Compound, Case, Functional, Remark, Result
"β-Si₃N₄(0001) terminated by 6.0 NH₂ and 6.0 NH per nm², dosed with 5.3 HCl per nm²", "one impact of a neutral 25 eV Ar atom, incident along the normal, on a line that passes 1.56 Å from Cl 2.5 Å above the top and 0.60 Å from H 0.7 Å above the top, slab at 0 K", r2SCAN molecular dynamics, "not checked against measurements; a longer run might end differently; one trajectory, not a mean", "number of the slab's bonds left broken (between the atoms that remain, after relaxing) 0.00; number of new bonds in the slab (between the atoms that remain, after relaxing) 0.00"
Si(100)-(2×1) surface with all dimers doubly occupied by Cl (one per dimer atom), "one impact of a neutral 50 eV Ar atom, incident at 55° from the normal, on a line that passes 0.91 Å from Cl 1.9 Å above the top and 1.65 Å from Si 1.2 Å below the top, slab at 0 K", RPBE molecular dynamics, "not checked against measurements; one trajectory, not a mean", "number of the slab's bonds left broken (between the atoms that remain, after relaxing) 2; number of new bonds in the slab (between the atoms that remain, after relaxing) 1"
monolayer of WSe2, "one impact of a neutral 25 eV Ar atom, incident along the normal, on a line that passes 1.12 Å from Se at the top and 1.16 Å from W 1.7 Å below the top, slab at 0 K", PBEsol molecular dynamics, "not checked against measurements; one trajectory, not a mean", number of the slab's bonds left broken 0.00
monolayer graphene in vacuum, "one impact of a neutral 15 eV Ar atom, impact along the surface normal, aimed at 0.1 Å from the centre of the broadest gap between the top-lying atoms, b = 1.32 Å and b = 1.36 Å relative to two top C atoms, slab at 0 K", r2SCAN molecular dynamics, "not checked against measurements; one trajectory, not a mean", number of the slab's bonds left broken 0.00
clean (100)-oriented tungsten surface, "one impact of a neutral 8 eV He atom, 0 K slab, normal-incidence trajectory whose line lies 1.87 Å from one W at the top and 0.60 Å from another W 1.5 Å under the top", RPBE molecular dynamics, "not checked against measurements; the slab relaxed to another structure in this functional; one trajectory, not a mean", number of the slab's bonds left broken 0.00
unpassivated a-Al₂O₃, "one impact of a neutral 25 eV Ar atom, impacting along the normal, with in-plane distances of 0.79 Å from O (0.6 Å below the surface top) and 0.88 Å from Al (1.2 Å below the surface top), at 0 K", r2SCAN molecular dynamics, "not checked against measurements; one trajectory, not a mean; a learned potential made the glass", "number of the slab's bonds left broken (between the atoms that remain, after relaxing) 5; number of new bonds in the slab (between the atoms that remain, after relaxing) 7"